DFT results

With DFT (r2SCAN), we obtain for Ca2Rh4InSn3 in P-4m2 a reflectivity (450 nm) of 49 %, a reflectivity (550 nm) of 57 %, a reflectivity (633 nm) of 62 % and a reflectivity (650 nm) of 63 %.

With DFT (r2SCAN), we obtain for SnZn2Y2 in No. 127 a reflectivity (450 nm) of 50 %, a reflectivity (550 nm) of 55 %, a reflectivity (633 nm) of 54 % and a reflectivity (650 nm) of 54 %.

Calculations on GaZn6AuBa2 in No. 12 with DFT (r2SCAN) yield a reflectivity (450 nm) of 61 %, a reflectivity (550 nm) of 58 %, a reflectivity (633 nm) of 61 % and a reflectivity (650 nm) of 61 %.

Calculations on Zr2PdS4 in No. 227 with DFT (r2SCAN) yield a reflectivity (450 nm) of 36 %, a reflectivity (550 nm) of 39 %, a reflectivity (633 nm) of 46 % and a reflectivity (650 nm) of 46 %.

Calculations on InAu in No. 63 with DFT (r2SCAN) yield a reflectivity (450 nm) of 80 %, a reflectivity (550 nm) of 79 %, a reflectivity (633 nm) of 78 % and a reflectivity (650 nm) of 78 %.

Calculations on PtSc2Ge2 in No. 127 with DFT (r2SCAN) yield a reflectivity (450 nm) of 45 %, a reflectivity (550 nm) of 45 %, a reflectivity (633 nm) of 45 % and a reflectivity (650 nm) of 45 %.

With DFT (r2SCAN), we obtain for Sn4Cu2La3 in No. 12 a reflectivity (450 nm) of 50 %, a reflectivity (550 nm) of 49 %, a reflectivity (633 nm) of 53 % and a reflectivity (650 nm) of 53 %.

Calculations on Ni2FeW in No. 119 with DFT (r2SCAN) yield a reflectivity (450 nm) of 60 %, a reflectivity (550 nm) of 60 %, a reflectivity (633 nm) of 55 % and a reflectivity (650 nm) of 55 %.

With DFT (r2SCAN), we obtain for Ga4Rh2LaCa in No. 38 a reflectivity (450 nm) of 47 %, a reflectivity (550 nm) of 49 %, a reflectivity (633 nm) of 53 % and a reflectivity (650 nm) of 55 %.

Calculations on Mn2Fe in I4/mmm with DFT (r2SCAN) yield a reflectivity (450 nm) of 54 %, a reflectivity (550 nm) of 53 %, a reflectivity (633 nm) of 62 % and a reflectivity (650 nm) of 64 %.

With DFT (r2SCAN), we obtain for Pt2MgLaSi2 in No. 164 a reflectivity (450 nm) of 42 %, a reflectivity (550 nm) of 42 %, a reflectivity (633 nm) of 45 % and a reflectivity (650 nm) of 48 %.

With DFT (r2SCAN), we obtain for SnNi in No. 194 a reflectivity (450 nm) of 46 %, a reflectivity (550 nm) of 55 %, a reflectivity (633 nm) of 55 % and a reflectivity (650 nm) of 55 %.

Calculations on Zr2IrAl in P21/m with DFT (r2SCAN) yield a reflectivity (450 nm) of 45 %, a reflectivity (550 nm) of 51 %, a reflectivity (633 nm) of 52 % and a reflectivity (650 nm) of 52 %.

With DFT (r2SCAN), we obtain for LaY2Cu6 in P6/mmm a reflectivity (450 nm) of 44 %, a reflectivity (550 nm) of 66 %, a reflectivity (633 nm) of 79 % and a reflectivity (650 nm) of 79 %.

Calculations on Cd2Au4La in No. 139 with DFT (r2SCAN) yield a reflectivity (450 nm) of 56 %, a reflectivity (550 nm) of 62 %, a reflectivity (633 nm) of 61 % and a reflectivity (650 nm) of 61 %.

With r2SCAN+rVV10, we obtain for SnZrSe2 in No. 166 a reflectivity (450 nm) of 45 %, a reflectivity (550 nm) of 51 %, a reflectivity (633 nm) of 46 % and a reflectivity (650 nm) of 44 %.

Calculations on Al12Cu7La2 in No. 147 with DFT (r2SCAN) yield a reflectivity (450 nm) of 65 %, a reflectivity (550 nm) of 66 %, a reflectivity (633 nm) of 65 % and a reflectivity (650 nm) of 65 %.

With DFT (r2SCAN), we obtain for La3ZnIn2 in P-3m1 a reflectivity (450 nm) of 58 %, a reflectivity (550 nm) of 62 %, a reflectivity (633 nm) of 57 % and a reflectivity (650 nm) of 57 %.

Calculations on Ga2In2Ba in No. 139 with DFT (r2SCAN) yield a reflectivity (450 nm) of 59 %, a reflectivity (550 nm) of 57 %, a reflectivity (633 nm) of 58 % and a reflectivity (650 nm) of 58 %.

Calculations on Zn4Cu4Ca in No. 87 with DFT (r2SCAN) yield a reflectivity (450 nm) of 57 %, a reflectivity (550 nm) of 74 %, a reflectivity (633 nm) of 79 % and a reflectivity (650 nm) of 80 %.

With DFT (r2SCAN), we obtain for Al4Pt4Ca3 in No. 217 a reflectivity (450 nm) of 48 %, a reflectivity (550 nm) of 65 %, a reflectivity (633 nm) of 66 % and a reflectivity (650 nm) of 64 %.

Calculations on Hg3ZnSe4 in I-42m with r2SCAN+rVV10 yield a reflectivity (450 nm) of 33 %, a reflectivity (550 nm) of 33 %, a reflectivity (633 nm) of 30 % and a reflectivity (650 nm) of 29 %.

With DFT (r2SCAN), we obtain for Al3Ga4CuLa2 in No. 115 a reflectivity (450 nm) of 59 %, a reflectivity (550 nm) of 61 %, a reflectivity (633 nm) of 61 % and a reflectivity (650 nm) of 60 %.

Calculations on MgRh2Ga4 in P42/mnm with DFT (r2SCAN) yield a reflectivity (450 nm) of 52 %, a reflectivity (550 nm) of 47 %, a reflectivity (633 nm) of 46 % and a reflectivity (650 nm) of 46 %.